Task: estimate the PBEsol+D3 result for C$_{20}$H$_{12}$Cl$_2$N$_4$O$_4$ (Cc) (remark: doubtful: it includes the strain energy of another functional's geometry).
Answer: formation energy from the elements -0.12 eV atom⁻¹

Q: What does LDA give for PbH3BCl5NSi (P21/m)?
A: The formation energy from the elements is -0.79 eV atom⁻¹.

Task: estimate the HSE06 result for ordered SrMg$_{0.25}$Zn$_{0.75}$Ge (C2/c) (remark: doubtful: it includes the strain energy of another functional's geometry).
Answer: formation energy from the elements -0.55 eV atom⁻¹

Task: estimate the r2SCAN result for ordered GaP$_{0.25}$As$_{0.25}$Sb$_{0.5}$ (I$\bar{4}$2m).
Answer: formation energy from the elements -0.31 eV atom⁻¹

Task: estimate the PBEsol result for CaSr4O5 (C2/m).
Answer: formation energy from the elements -2.86 eV atom⁻¹

Task: estimate the PBEsol result for B1 SeY.
Answer: formation energy from the elements -1.87 eV atom⁻¹

Q: What does r2SCAN give for CoIrSi$_4$ (R$\bar{3}$m)?
A: The formation energy from the elements is -0.46 eV atom⁻¹.

Task: estimate the PET-MAD-S 1.6 (machine-learned potential) result for CdLi$_2$S$_2$Se$_2$Si (C2).
Answer: formation energy from the elements -1.06 eV atom⁻¹

Task: estimate the r2SCAN result for AgIn (P4mm) (started as Cmm2).
Answer: formation energy from the elements 0.02 eV atom⁻¹

Q: What does HSE06 give for Cr$_3$Pt$_{13}$ (Amm2) (remark: not the ground state; doubtful: it includes the strain energy of another functional's geometry)?
A: The formation energy from the elements is -0.24 eV atom⁻¹.

Task: estimate the SCAN result for CLu$_2$N$_2$O$_2$ (P6$_3$/mmc).
Answer: formation energy from the elements -2.41 eV atom⁻¹

Task: estimate the LDA result for Pb$_3$SeSnTe$_3$ (R3m).
Answer: formation energy from the elements -0.37 eV atom⁻¹

As measured, GaO4P (trigonal, P3121) has a formation enthalpy of -1413 kJ/mol.
Task: estimate the r2SCAN result for GaO$_4$P (C2/m).
Answer: formation energy from the elements -2.00 eV atom⁻¹

Q: What does r2SCAN give for CNRuTi (R3m)?
A: The formation energy from the elements is -0.56 eV atom⁻¹.

Q: What does r2SCAN give for SrCaNI (P-3m1) (P3m1 order with 50% unlike pairs)?
A: The formation energy from the elements is -1.41 eV atom⁻¹.

Task: estimate the r2SCAN+D3(BJ) result for ordered Hf$_{0.8}$Zr$_{0.2}$S$_{1.2}$Se$_{0.8}$ (P3m1).
Answer: formation energy from the elements -1.76 eV atom⁻¹